Calculated properties

## a-InGaZnO (In:Ga:Zn = 3:2:1), Ga atom (bonded to 4 O; 2.57 Å from the defect) at interstitial H (charge -1; as H on metal; nearest metals Zn at 1.8 Å, In at 1.9 Å, Ga at 2.6 Å, Ga at 3.0 Å and In at 3.0 Å)
DFT-r2SCAN results
remark: such values missed their lab check; a learned potential made the glass; usually not the lowest form at this charge
⁷¹Ga quadrupole coupling C_Q (eQV_zz/h): -19.9 MHz
quadrupolar asymmetry: 0.49

## amorphous In-Ga oxide (In:Ga = 1:2), Ga atom (bonded to 4 O; 3.39 Å from the defect) at interstitial H (charge -1; as H on metal; nearest metals Ga at 1.7 Å, In at 1.9 Å, Ga at 3.0 Å, Ga at 3.3 Å and In at 3.3 Å)
LAK on r2SCAN geometries results
remark: such values missed their lab check; a learned potential made the glass; usually not the lowest form at this charge
⁷¹Ga quadrupole coupling C_Q (eQV_zz/h): 18.1 MHz

## amorphous ternary oxide containing gallium and zinc in a mole ratio of 2 to 1, Ga atom (bonded to 4 O; to 5 O without the defect; 3.33 Å from the defect) at interstitial H (charge -1; as a hydroxyl; nearest metals Ga at 2.4 Å, Zn at 2.5 Å, Zn at 3.1 Å, Ga at 3.1 Å and Zn at 3.2 Å)
HSE06 on r2SCAN geometries results
remark: such values missed their lab check; a learned potential made the glass; it may ionize in a larger cell; metals trap two of the electrons; the sign means little, as η is near 1
⁷¹Ga quadrupole coupling C_Q (eQV_zz/h): 5.4 MHz

## amorphous ternary oxide containing indium and gallium in a mole ratio of 1 to 5, Ga atom (neighbours O at 1.89, 1.94, 1.97 and 2.04 Å; H at 1.58 Å; nearest metal Ga at 2.96 Å; 1.58 Å from the defect) at interstitial H (charge -1; as H on metal; nearest metals Ga at 1.6 Å, Ga at 1.9 Å, Ga at 2.6 Å, Ga at 2.9 Å and Ga at 3.0 Å)
LAK on r2SCAN geometries results
remark: such values missed their lab check; a learned potential made the glass; usually not the lowest form at this charge
⁷¹Ga quadrupole coupling C_Q (eQV_zz/h): -22.4 MHz
quadrupolar asymmetry: 0.70

## amorphous In-Ga oxide (In:Ga = 1:1), Ga atom (bonded to 4 O at 1.80 to 1.91 Å), defect-free, quenched sample 8
LAK on r2SCAN geometries results
remark: such values missed their lab check; a learned potential made the glass; the sign means little, as η is near 1
⁷¹Ga quadrupole coupling C_Q (eQV_zz/h): -16.2 MHz

## a-InGaZnO (In:Ga:Zn = 2:3:1), Ga atom (bonded to 4 O; 3.59 Å from the defect) at interstitial H (charge -1; as H on metal; nearest metals Ga at 1.6 Å, In at 1.9 Å, Ga at 2.9 Å, In at 3.3 Å and Ga at 3.4 Å)
DFT-r2SCAN results
remark: such values missed their lab check; a learned potential made the glass; usually not the lowest form at this charge; includes a lasting rearrangement of the glass
⁷¹Ga quadrupole coupling C_Q (eQV_zz/h): 17.2 MHz
quadrupolar asymmetry: 0.46

## amorphous Ga-Zn oxide (Ga:Zn = 1:1), Ga atom (with a share of the trapped electrons; neighbours O at 1.87, 1.89 and 2.07 Å; nearest metal Ga at 2.54 Å; 4.54 Å from the defect) at interstitial H (charge -1; as a hydroxyl; nearest metals Ga at 2.4 Å, Ga at 2.6 Å, Zn at 2.7 Å, Ga at 2.8 Å and Ga at 2.8 Å)
HSE06 on r2SCAN geometries results
remark: such values missed their lab check; a learned potential made the glass; metals trap two of the electrons
⁷¹Ga quadrupole coupling C_Q (eQV_zz/h): 27.2 MHz
quadrupolar asymmetry: 0.75

## amorphous ternary oxide containing gallium and zinc in a mole ratio of 1 to 2, Ga atom (bonded to 4 O; 3.92 Å from the defect) at an O vacancy holding one H (charge +1; as H on metal; the missing O was bonded to 1 Ga and 2 Zn; nearest metals Ga at 1.7 Å, Zn at 1.9 Å, Zn at 3.3 Å, Zn at 3.3 Å and Ga at 3.3 Å)
DFT-r2SCAN results
remark: such values missed their lab check; a learned potential made the glass
⁷¹Ga quadrupole coupling C_Q (eQV_zz/h): -10.8 MHz
quadrupolar asymmetry: 0.76

## amorphous ternary oxide containing gallium and zinc in a mole ratio of 5 to 1, Ga atom (bonded to 4 O at 1.80 to 1.88 Å) (the higher in coupling of 2 such), melt-quench model no. 7, without defects
r2SCAN with semicore states results
remark: such values missed their lab check; a learned potential made the glass
⁷¹Ga quadrupole coupling C_Q (eQV_zz/h): 14.7 MHz

## amorphous Ga2O3, Ga atom (with a share of the trapped electrons; neighbours O at 1.84, 1.88 and 1.95 Å; nearest metal Ga at 2.42 Å; 2.97 Å from the defect) at interstitial H (charge -1; as a hydroxyl; nearest metals Ga at 2.4 Å, Ga at 2.5 Å, Ga at 2.8 Å, Ga at 3.0 Å and Ga at 3.0 Å)
HSE06 on r2SCAN geometries results
remark: such values missed their lab check; a learned potential made the glass; metals trap two of the electrons; includes a lasting rearrangement of the glass
⁷¹Ga quadrupole coupling C_Q (eQV_zz/h): -25.7 MHz
quadrupolar asymmetry: 0.66

## a-InGaZnO (In:Ga:Zn = 1:3:6), Ga atom (bonded to 4 O; 3.34 Å from the defect) at an O vacancy (charge 0; the missing O was bonded to 1 Ga and 3 Zn; nearest metals Zn at 1.4 Å, Ga at 1.6 Å, Zn at 2.4 Å, Zn at 2.6 Å and Zn at 3.3 Å)
HSE06 on r2SCAN geometries results
remark: such values missed their lab check; a learned potential made the glass; includes a lasting rearrangement of the glass
⁷¹Ga quadrupole coupling C_Q (eQV_zz/h): 16.4 MHz

## amorphous InGaZnO4 (cooled at 3 K/ps), Ga atom (bonded to 4 O; to 5 O without the defect; 2.32 Å from the defect) at an O vacancy (charge +2; the missing O was bonded to 2 In, 1 Ga and 1 Zn; nearest metals Zn at 2.3 Å, Ga at 2.3 Å, In at 2.4 Å, In at 2.4 Å and Zn at 3.7 Å)
LAK on r2SCAN geometries results
remark: such values missed their lab check; a learned potential made the glass
⁷¹Ga quadrupole coupling C_Q (eQV_zz/h): 27.2 MHz

## a-InGaZnO (In:Ga:Zn = 2:2:1), Ga atom (bonded to 4 O; 2.67 Å from the defect) at interstitial H (charge -1; as a hydroxyl; nearest metals In at 2.6 Å, Ga at 2.7 Å, In at 2.8 Å, Ga at 2.8 Å and In at 2.8 Å)
DFT-r2SCAN results
remark: such values missed their lab check; a learned potential made the glass; metals trap two of the electrons, and in HSE06 such forms are almost never as stable as charge +1; includes a lasting rearrangement of the glass
⁷¹Ga quadrupole coupling C_Q (eQV_zz/h): 15.2 MHz
quadrupolar asymmetry: 0.36

## a-InGaZnO (In:Ga:Zn = 1:4:1), Ga atom (bonded to 5 O; 3.45 Å from the defect) at an O vacancy holding two H (charge 0; as two H on metals; the missing O was bonded to 1 In, 1 Ga and 1 Zn; nearest metals Ga at 1.7 Å, Zn at 2.1 Å, In at 2.3 Å, Ga at 3.3 Å and Ga at 3.7 Å)
LAK on r2SCAN geometries results
remark: such values missed their lab check; a learned potential made the glass
⁷¹Ga quadrupole coupling C_Q (eQV_zz/h): 8.3 MHz

## amorphous In-Ga-Zn oxide (In:Ga:Zn = 1:2:1), Ga atom (bonded to 4 O at 1.81 to 1.94 Å), defect-free, quenched sample 5
LAK on r2SCAN geometries results
remark: such values missed their lab check; a learned potential made the glass
⁷¹Ga quadrupole coupling C_Q (eQV_zz/h): 24.6 MHz